## a-InGaZnO4 (cooling rate 270 K/ps), Zn atom (bonded to 4 O; 2.91 Å from the defect) at an O vacancy holding one H (charge +1; as H on metal; the missing O was bonded to 1 Ga and 3 Zn; nearest metals Ga at 1.8 Å, Zn at 2.1 Å, Zn at 2.3 Å, Zn at 2.8 Å and Zn at 2.9 Å)
DFT (r2SCAN) results
remark: not checked against measurements; a learned potential made the glass; without the cell's charged background, about 0.2 eV higher per unit of positive charge; with the core hole its sign may differ
initial-state Zn 1s binding-energy shift (relative to its element's mean in the defect-free film): 0.08 eV
initial-state Zn 1s binding-energy shift (relative to the same atom without the defect): 0.09 eV

## Si(110) with one H on every top Si atom after H→Br exchange of 7.2 per nm², removal of one surface atom as SiBr(g), cell area 1.25 nm²
RPBE//r2SCAN+rVV10 results
remark: not checked against measurements; a rebuilt layer, which a real surface needn't reach; an upper bound
removal energy (at the easiest site found, with any ligands taken from the surface): 4.34 eV

## reaction Ru(tmm)* → Ru* + tmm* on Ru(0001), tmm: trimethylenemethane
RPBE//rev-vdW-DF2 results
remark: this method puts whole depositions too far uphill
reaction energy (each species adsorbed separately): -0.44 eV

## lead-doped tetragonal ZrO2 (space group P42/nmc) with Pb on 9.38% of its cation sites and compensating vacancies on 4.69% of its O sites, stress-free, Zr29Pb3O61 SQS supercell, one configuration
DFT (PBEsol) results
remark: the same calculation in r2SCAN+rVV10 missed its lab check; the tetragonal cell is distorted, and is tetragonal only on average
energy relative to the polar Pca21 phase: -29.2 meV per formula unit

## Ge (Fd-3m) with Sb on 0.781% of the Ge sites (3.4×10²⁰ cm⁻³), periodic array of neutral dopants, at the undoped r2SCAN lattice, conduction band edge taken at L
DFT (r2SCAN) results
remark: the same calculation in HSE06 missed its lab check
change from spin-orbit coupling in the optical effective mass (undoped host with as many electrons in rigid bands): 0.0 %

## CuAu-I ordered GaInAs2, B in an interstitial position, ordered alloy, at the energy minimum of the migration path
DFT (r2SCAN) results
remark: not checked against measurements
relaxation volume (charge +1, Fermi level at the valence band top): 19.6 Å³
relaxation volume (charge +1, Fermi level at the conduction band bottom): 35.0 Å³

## α-quartz SiO2(0001) surface with a geminal silanol density of 9.7 nm⁻², ordered monolayer of the aminosilane C15H35NSi (O-H* + R-SiMe2(NMe2) → O-SiMe2R* + HNMe2, R = undecyl), 1.95 molecules/nm², 2 per cell
optB88-vdW on rev-vdW-DF2 geometries results
remark: not checked against measurements
reaction energy per molecule (from the uncoated surface and the gas, negative if favourable): -1.69 eV

## interstitial hydrogen in amorphous indium gallium zinc oxide (In:Ga:Zn = 1:1:2), averaged over O sites with 2 Ga + 2 Zn neighbours
DFT (r2SCAN) results
remark: a learned potential made the glass; not checked against measurements
energy relative to the average O site (charge +1): 0.24 eV

## clean Ni(111), ordered monolayer of the thiol C4H10S (R-SH → RS* + ½ H2, R = butyl), 3.85 molecules/nm², 1 per cell
rev-vdW-DF2 results
number of gauche bonds in the tails: 0 per cell
mean number of bonds to the surface: 3 per molecule
mean bond length from the molecule's S to the surface's Ni: 2.19 Å

## TaCr2 (space group Fd-3m), r2SCAN structure
hybrid DFT (HSE06) results
product ρλ of resistivity and mean free path (constant mean free path): 10.7 ×10⁻¹⁶ Ω m²

## bare W(110), reaction Hf(NEtMe)4 → C12H31HfN4* + H* (by C-H scission; Hf(NEtMe)4 = tetrakis(ethylmethylamido)hafnium) at a full inhibitor layer of acetylacetone (enol) (bound by Hacac → C5H7O2* + ½ H2; 2.7 per nm²), less one molecule per cell,, 1.48 nm² cell, gas at 10 Pa
transition-state theory on optB88-vdW//r2SCAN+rVV10 results
remark: not checked against measurements; an unconfirmed saddle; assumes that the H is carried off; other bonds change too; with estimated vibrations
log10 of the net rate per site in s⁻¹, ignoring competing reactions (150 °C): -0.2
log10 of the net rate per site in s⁻¹, ignoring competing reactions (250 °C): -1.5
log10 of the net rate per site in s⁻¹, ignoring competing reactions (350 °C): -2.4

## polar orthorhombic (Pca21) HfO2 with In on 6.25% of the cation sites and compensating vacancies on 1.56% of the O sites, (001) film at -2% biaxial strain, one quasi-random Hf30In2O63 cell
r2SCAN+rVV10 results
mean Bader charge of In: 2.01 e
mean Bader charge of Hf: 2.72 e
mean Bader charge of O: -1.36 e

## GaPdLu (space group Pnma, orthorhombic), after r2SCAN structural relaxation, unit cell with b < a < c
PBEsol + Boltzmann transport with a constant relaxation time results
remark: the same calculation in r2SCAN missed its lab check on Hall coefficients for a constant mean free path; a component's sign depends on the scattering that is assumed; may not be converged; so anisotropic that a polycrystal's value can lie far from the mean
ordinary weak-field Hall coefficient at 295 K (negative if electron-like) (field along a): 1.62 ×10⁻¹⁰ m³/C
ordinary weak-field Hall coefficient at 295 K (negative if electron-like) (field along b): 0.343 ×10⁻¹⁰ m³/C
ordinary weak-field Hall coefficient at 295 K (negative if electron-like) (field along c): 0.080 ×10⁻¹⁰ m³/C
ordinary weak-field Hall coefficient at 295 K (negative if electron-like) (averaged over directions): 0.680 ×10⁻¹⁰ m³/C

## platinum incorporated at one Si lattice site 3.1 Å beneath the Si-terminated (111) surface of TiSi2 (C54), crystal axes a, b, c in order of increasing length
rev-vdW-DF2 results
remark: the clean surface is partly reconstructed
height of Pt above the clean surface's top atoms: -3.06 Å
displacement of Pt from the lattice site: 0.06 Å
distance from Pt to the nearest Si: 2.51 Å
distance from Pt to the nearest Ti: 2.68 Å
Bader charge of Pt: -1.41 e
largest displacement of a host atom: 0.18 Å

## t-hafnia, Hf-site Sn
r2SCAN with HSE06 band edges results
remark: such peaks were too low in GaN
emission peak if radiative (hole capture at charge -2): 2.64 eV

## aqueous Si–N bond cleavage in Si(NHSiH3)2(NH2)-NHSiH3 (Si3N4 cluster model) by H2O with the assistance of H3PO4, extra explicit waters: 3, etchant: 1 M, mechanism: associative
ωB97M-V/C-PCM//B3LYP-D4 results
remark: this method missed its lab check
Gibbs energy of the reactant complex relative to the separated reactants (25 °C): 3.8 kJ/mol
Gibbs energy of the first transition state relative to the separated reactants (Si-O forms, 25 °C): 41.7 kJ/mol
Gibbs energy of the first intermediate relative to the separated reactants (adduct, 25 °C): 26.1 kJ/mol
Gibbs energy of the second transition state relative to the separated reactants (2 H transfers, 25 °C): 43.2 kJ/mol
Gibbs energy of the second intermediate relative to the separated reactants (adduct, 25 °C): 4.4 kJ/mol
Gibbs energy of the third transition state relative to the separated reactants (Si-N breaks, 25 °C): 6.3 kJ/mol